DFT results

At the PET-MAD-S 1.6 (machine-learned potential) level, HfZr2MoN4 (P-6m2, no. 187) shows a formation energy of -1.51 eV/atom.
At the LAK level, Sr2CuO3 (Immm, no. 71) ((001) biaxial strain, ε = +1.2%) shows a density of states within about 0.2 eV of the Fermi level of 0.114 states/eV per atom.
According to LMBJ, ScAlN2 (P4/mmm, no. 123) has a calculated band gap of 1.71 eV.
According to DFT (PBEsol), GaAl2N2P (P3m1, no. 156) has a bulk modulus of 128 GPa.
According to hybrid DFT (HSE06), Ba2CuAgN (P4/mmm) has a lowest optical phonon at the zone centre (negative if imaginary) of 49.91 cm⁻¹.
At the hybrid DFT (HSE06) level, CaYIr2Rh2 (Imm2, no. 44) shows a formation energy of -0.69 eV/atom.
At the MACE-MPA-0+D3(BJ) (machine-learned potential) level, AlSbSiSe (P3m1, no. 156) shows a volume of 26.8 Å³/atom.
At the PET-MAD-S 1.6 (machine-learned potential) level, MgZrNi2 (Fm-3m, no. 225) ([001], [110] shear strain component = +0.75%) shows an energy relative to the unstrained cell of 0.119 meV/atom and a shear stress of 0.368 GPa.